r²SCAN gives TlAlO2 (R32) an E_f of -2.33 eV/atom. r²SCAN gives Mo3P2S2 (R3m) an E_f of -0.79 eV/atom.